Co2NiSi6 [I4/mmm, tetragonal] ((001)-plane biaxial strain: -1.2%) was studied in DFT-PBEsol, where its density of states N(E) averaged over approximately EF ± 0.2 eV equals 0.245 states/eV per atom, its energy difference ΔE with respect to the unstrained lattice equals 2.752 meV/atom and its mean biaxial stress (tension positive) equals -2.800 GPa.